* B1 CdTe: PBE average DOS within approximately ±0.2 eV of the Fermi level 0.444 states/eV per atom, mean magnitude of the group velocity on the Fermi surface 5.385 10⁵ m/s
* CoAgCu$_{6}$ in P4/mmm, -3% biaxial strain parallel to (001), zero out-of-plane strain: PBEsol average DOS within approximately ±0.2 eV of the Fermi level 0.608 states/eV per atom, spin polarisation near the Fermi level -60.12 %, maximum spin magnetic moment on a single atom 1.256 Bohr magnetons